Computed values

gas-phase dissociative electron attachment e⁻ + Mo(EtCp)2H2 → Mo(EtCp)2H + H⁻ | r2SCAN-D4//ωB97X-D3(BJ) (remark: not checked against measurements) | minimum energy thermochemically required for the reaction at 0 K: 2.09 eV
reaction Ru(Cp)* → Ru* + (Cp)* on Ru(10-11) | r2SCAN+rVV10//rev-vdW-DF2 (remark: the same calculation in rev-vdW-DF2 missed its lab check; the saddle has no imaginary mode on a rigid slab; the barrier may be too low, as DFT didn't follow the whole path; DFT didn't follow the whole path) | activation energy from the adsorbed reactant: 0.74 eV
an extra Ir atom in amorphous WN, relaxed from the largest voids, mean over sites | r²SCAN (remark: a learned potential made the glass) | Bader effective charge of Ir at the easiest hop's saddle, positive for electron loss: -0.19 e | Bader atomic volume of Ir at the saddle point of the lowest-barrier jump: 18.0 Å3 | μ(Ir) at the saddle point, lowest-barrier hop: 0.0 μB | nearest-neighbor distance of Ir at the saddle point of the lowest-barrier hop: 1.98 Å
activated complex for hydrogen diffusion into the (111) face of NiSi terminated by nickel and silicon, axes b < a < c, 1.3 H atoms/nm², between its most stable site up to 2.15 Å deep and that 2.15 to 4.3 Å deep | rev-vdW-DF2 | Δr_max (host atoms): 0.20 Å | host-lattice strain energy: 0.33 eV
transition state of the gas-phase reaction HfCpCl3 + Si(OCH3)(OSiH3)3 → Hf(CH3O)Cl3 + Si(OSiH3)3(cyclo[CHCHCHCHCH]), singlet path; second reactant: a molecular model of a methoxy group; surface modeled: silica | ωB97X-D3(BJ) (remark: another of the model's groups binds in the highest saddle, which may lie too low) | magnitude of ν_imag: 174 cm^-1 | length of the extra hafnium-oxygen bond connecting the two reaction partners: 2.27 Å | Mayer bond order for the additional inter-reactant Hf-O bond: 0.34 | overall charge on the first reactant's atoms by Hirshfeld (stockholder) partitioning: -0.05 e
gas-phase dissociative electron attachment e⁻ + n-C6H14 → CH3CHCH2CH2CH2CH3 + H⁻, parent molecule: hexane | CCSD(T)//ωB97X-D3(BJ) (remark: not checked against measurements) | minimum energy thermochemically required for the reaction at 0 K: 3.46 eV
solid Zr(C17H33N2Si2)(Me) (C17H33N2Si2 has SMILES CC(C)(C)[N-][Si](C)(C)c1cc[c-]([Si](C)(C)[N-]C(C)(C)C)c1), molecular crystal, SG P21/c, 4 f.u./primitive cell | r2SCAN+rVV10//rev-vdW-DF2 (remark: the same calculation in rev-vdW-DF2 missed its lab check on differences between like compounds) | vibrationless sublimation energy Δ_subE at 0 K: 125.1 kJ/mol | sublimation enthalpy at 298 K, estimated as the static lattice energy magnitude minus 2RT: 120.1 kJ/mol
indium zinc oxide (amorphous, 1 In per 5 Zn), In atom (bonded to 6 O; 3.80 Å from the defect) at an O vacancy (charge 0; the missing O was bonded to 4 Zn; nearest metals Zn at 1.5 Å, Zn at 1.8 Å, Zn at 2.0 Å, Zn at 2.4 Å and Zn at 3.2 Å) | r²SCAN (remark: such values missed their lab check, which had only other elements; a learned potential made the glass) | ¹¹⁵In nuclear quadrupole coupling constant (C_Q): -182 MHz | EFG tensor asymmetry: 0.82
aqueous equilibrium [VF6]⁻ + F⁻ ⇌ [VF7]²⁻ | r2SCAN-D4/SMD//B3LYP-D4 with no outer waters (remark: the same calculation in ωB97M-V/SMD missed its lab check; the method's mean absolute error on like measurements is 8.8 log units) | log K for binding at 25 °C: -6.4
SiCl4 at the clean hexagonal La2O3(0001) surface, molecular adsorption, coverage 0.83 nm⁻² | r2SCAN+rVV10 (remark: at best metastable, as a reacted form is lower in r2SCAN+rVV10) | Bader net charge on the adsorbed molecule or its fragments: -0.03 e | E_vac(after adsorption) − E_vac(before adsorption): 1.20 eV
CoAl (Pm-3m), free-standing 0.42 nm diameter [111] nanowire, 6 atoms per repeat, as Al3Co3, 300 K, current along the wire | PBEsol (remark: not checked against measurements) | ballistic conductance for a Fermi level shift of -0.2 eV: 2.81 G₀ | ballistic conductance for a Fermi level shift of -0.1 eV: 3.14 G₀ | ballistic conductance for a Fermi level shift of +0.1 eV: 3.36 G₀ | ballistic conductance for a Fermi level shift of +0.2 eV: 2.27 G₀
rutile TiO2 with 1 Pb for Ti and 2 Ta for Ti in 8 formula units, lowest arrangement found, stress-free, space group Cm, the ideal rutile cell's axes a ≤ b, single domain at 0 K and fixed strain | PBEsol (remark: the same calculation in r2SCAN+rVV10 missed its lab check; the cell is polar, so this may be a frozen ferroelectric's response; undoped rutile TiO2 comes out much too soft) | average static permittivity ⟨ε_s⟩: 33.0 | static κ along the a axis: 29.6 | static ε_r along b: 29.6 | static ε_r along c: 39.7
Ni(CH3CH(CH3)NCHCHNC(CH3)CH3)(iPr-dad) adsorbed on Ni(111), iPr-dad: 1,4-diisopropyl-1,4-diazabutadiene | r2SCAN+rVV10//rev-vdW-DF2 (remark: the same calculation in rev-vdW-DF2 missed its lab check; its magnetic state may differ from rev-vdW-DF2's) | ΔE_f [Ni(s), CH4(g), NH3(g), H2(g) reference]: 14.35 eV
OH-terminated amorphous TiO2 (4.1 OH nm⁻²), reaction O-[C6H11]* + Ru(EtCp)2 → O-Ru(EtCp)* + [C6H11]EtCp (Ru(EtCp)2 = bis(ethylcyclopentadienyl)ruthenium) at a full inhibitor layer of 3-hexyne (bound by hexyne + H* → C6H11*; 2.7 per nm²), less one molecule per cell,, 1.46 nm² of surface per supercell | rev-vdW-DF2//r2SCAN+rVV10 (remark: not checked against measurements; one patch of a glass that a learned potential made) | ΔE_rxn (separated reactants → adsorbed products): 0.44 eV | reaction energy between isolated reactants and isolated products: 1.78 eV
conversion of adsorbed WCl5 and adsorbed silicon into adsorbed WCl4 and adsorbed SiCl on W(110) | rev-vdW-DF2 (remark: this method puts whole depositions too far uphill) | energy of reaction with all species adsorbed separately: -0.17 eV
beta-trisilicon tetranitride (#176), O–Al defect pair (O_i–Al_Si), charge +1, spin 1, about C1 symmetry, nucleus: N with 2 Si at 1.73 to 1.75 Å and 1 Al at 1.83 Å, 3.0 Å from the atom with the most spin | HSE06 | principal component of A(¹⁴N) with the smallest absolute value: -1.77 MHz | ¹⁴N A-tensor eigenvalue of intermediate magnitude: -2.53 MHz | largest-magnitude principal value of the ¹⁴N hyperfine tensor: 32.0 MHz | core-polarization contribution to the ¹⁴N isotropic hyperfine coupling constant: -11.6 MHz
SiO2(101) (α-cristobalite, single SiOH: 4.9 nm⁻²), adsorbed product of the step O-Hf(NEt2)3* + H → O-Hf(NEt2)2(NEtCHMe)* + H2 (earlier: Hf(NEt2)4 binds at O-H and loses NEt2 as HNEt2), adsorbate coverage of 0.61 per nm² | r2SCAN on r2SCAN+rVV10 geometries (remark: the product may have lower forms) | adsorbate-induced VL shift vs. the surface before adsorption: -0.50 eV
atomic oxygen bound to Rh(111) in the presence of 1.3 preadsorbed acac ligands per nm², 1.57 nm² cell, acac: acetylacetonate | RPBE//rev-vdW-DF2 (remark: the same calculation in rev-vdW-DF2 missed its lab check on clean surfaces; the clean surface's cell may differ in width) | adsorption energy penalty vs. the clean surface (positive = weaker binding): 0.03 eV
4H-carborundum, Si self-interstitial (Si_i), net magnetization 0 μB (q = +4), 1 μB (q = +3), metastable geometry for q = +3 | r²SCAN (remark: one charge is never the lowest (negative U); an unsure charge correction; the carrier changes its orbital on the way; from an extrapolated curve; such barriers missed their lab check, and real ones can be far lower) | ΔE_b for e⁻ capture (Marcus), initial charge state +4: 0.86 eV | E_b (Marcus), hole capture, q = +3: 0.94 eV
gallium zinc oxide (amorphous, 2 Ga per 1 Zn), Ga atom (neighbours O at 1.85, 1.86 and 1.92 Å; nearest metal Ga at 3.02 Å; 1.77 Å from the defect) with the most spin in its sphere at an O vacancy (charge +1; the missing O was bonded to 2 Ga and 2 Zn; nearest metals Ga at 1.8 Å, Zn at 2.1 Å, Ga at 2.4 Å, Zn at 2.5 Å and Ga at 3.4 Å) | r²SCAN (remark: a learned potential made the glass; this form is never the stable one in HSE06) | s-like net spin within the atom's PAW radius: 0.156 electrons | p-electron spin moment of the atom within its PAW sphere: 0.128 electrons | local d spin magnetization in the PAW sphere: 0.000 electrons
amorphous Al2O3 film on amorphous InGaZn4O7, Zn atom (bonded to 1 H at 1.69 Å and 3 O at 1.92 to 1.98 Å; bonded to the added H; 1.4 Å into the amorphous InGaZn4O7 from the interface) at an O vacancy with added 2 H (charge +2; 1.4 Å into the amorphous Al2O3 from the interface) in a stack | HSE06 (remark: one small model of the interface; includes a wider rearrangement of the stack) | IAO-derived net atomic charge q(Zn) in the ground state: 1.46 e
Si5H12 adsorbed on bare Cu(111), coverage 1.14 per nm², intact | r2SCAN+rVV10 (remark: partly dissociated, with a bond stretched by over 18%; at best metastable, as a reacted form is lower in r2SCAN+rVV10) | minimum Si-Cu distance between adsorbate Si and surface Cu: 2.30 Å | minimum H-Cu distance between adsorbate H and surface Cu: 1.64 Å | largest change in Si–Si bond distance upon adsorption: 0.426 Å | largest adsorption-induced change in Si-H bond length: 0.172 Å
SiIN(CH3)2(a) → SiN(CH3)2(a) + I(a) on the Si-terminated (111) face of TiSi2, Strukturbericht C54 | harmonic transition-state theory on r2SCAN+rVV10//rev-vdW-DF2 (remark: the same calculation in rev-vdW-DF2 missed its lab check on barriers) | 200 °C forward rate constant, log10(k/s⁻¹): 8.7 | 300 °C forward rate constant, log10(k/s⁻¹): 9.6 | 400 °C forward rate constant, log10(k/s⁻¹): 10.2 | base-10 logarithm of the per-site reverse rate constant in s⁻¹ at 300 °C and unit coverages: 9.6
threefold-coordinated N with a dangling bond (bonded to three Ga) near SiO$_{2}$/GaN interfaces on polar GaN faces, 0.9 Å into the GaN from interface 2, the N face, (000-1), of GaN against SiO2, total charge 0, reaction: N• + H2 → N-H + H | HSE06 (remark: one path at one site in one model; not checked against measurements) | E_IS − E(DB⁰) − E(H2, gas): 0.04 eV | relative energy of the final state (zero: separated neutral dangling bond and H2 gas molecule): -0.43 eV | reaction energy for infinitely separated reactants and products: -0.44 eV